1. monoclinic HfO2 (P21/c), Sn on Hf's site next to interstitial N, charge 0, spin 1/2, about C1 symmetry, nucleus: Hf with 6 O at 2.03 to 2.23 Å and 1 N at 2.41 Å, 2.41 Å from the atom with the most spin: r2SCAN on HSE06 geometries (remark: the isotropic part lacks core polarization) Hf-177 isotropic HFCC 39.2 MHz, ¹⁷⁷Hf anisotropic hyperfine parameter b (A∥ = a + 2b) 5.33 MHz